Within r2SCAN meta-GGA, V3Ni12Al in P-6m2 is found to have an avg. Bader vol. (V) of 9.1 Å³, an avg. Bader vol. (Ni) of 11.8 Å³ and an avg. Bader vol. (Al) of 5.0 Å³.

Within r2SCAN meta-GGA, Ca2Pd3InGe4 in P-4m2, No. 115 is found to have an avg. Bader vol. (Ca) of 14.2 Å³, an avg. Bader vol. (Pd) of 22.2 Å³, an avg. Bader vol. (In) of 20.2 Å³ and an avg. Bader vol. (Ge) of 20.4 Å³.

Within r²SCAN+rVV10, Sr4Te2SeS in P2/m, No. 10 is found to have an avg. Bader vol. (Sr) of 20.0 Å³, an avg. Bader vol. (Te) of 50.3 Å³, an avg. Bader vol. (Se) of 42.3 Å³ and an avg. Bader vol. (S) of 39.1 Å³.

Y6NiRh5 in Cmmm was studied in r2SCAN meta-GGA, where its avg. Bader vol. (Y) equals 14.7 Å³, its avg. Bader vol. (Ni) equals 21.5 Å³ and its avg. Bader vol. (Rh) equals 25.6 Å³.

Hg6Cr2O9 in P212121 was studied in r²SCAN+U, where its avg. Bader vol. (Hg) equals 25.0 Å³, its avg. Bader vol. (Cr) equals 7.3 Å³ and its avg. Bader vol. (O) equals 15.5 Å³.

Cs2PtCl4 in P4/mmm, No. 123 was studied in r²SCAN+rVV10, where its avg. Bader vol. (Cs) equals 37.1 Å³, its avg. Bader vol. (Pt) equals 26.8 Å³ and its avg. Bader vol. (Cl) equals 31.1 Å³.

Within r2SCAN meta-GGA, CaC2-III in C2/m is found to have an avg. Bader vol. (Ca) of 13.0 Å³ and an avg. Bader vol. (C) of 17.7 Å³.

La3Rh2CuIn3 in P-62m, No. 189 was studied in r2SCAN meta-GGA, where its avg. Bader vol. (La) equals 22.3 Å³, its avg. Bader vol. (Rh) equals 25.5 Å³, its avg. Bader vol. (Cu) equals 18.3 Å³ and its avg. Bader vol. (In) equals 24.0 Å³.

CuHfSn2S5 in Cmc21, No. 36 was studied in r2SCAN meta-GGA, where its avg. Bader vol. (Cu) equals 12.6 Å³, its avg. Bader vol. (Hf) equals 12.2 Å³, its avg. Bader vol. (Sn) equals 21.5 Å³ and its avg. Bader vol. (S) equals 25.0 Å³.

Within r2SCAN meta-GGA, Rb4PbPa3O12 in Im-3m, No. 229 is found to have an avg. Bader vol. (Rb) of 22.5 Å³, an avg. Bader vol. (Pb) of 14.5 Å³, an avg. Bader vol. (Pa) of 15.4 Å³ and an avg. Bader vol. (O) of 15.0 Å³.

Within r2SCAN meta-GGA, SrIrAl3 in Imma is found to have an avg. Bader vol. (Sr) of 20.4 Å³, an avg. Bader vol. (Ir) of 49.7 Å³ and an avg. Bader vol. (Al) of 12.3 Å³.

Rb3RuCl7 in P4/mbm was studied in r²SCAN+rVV10, where its avg. Bader vol. (Rb) equals 28.5 Å³, its avg. Bader vol. (Ru) equals 12.3 Å³ and its avg. Bader vol. (Cl) equals 31.3 Å³.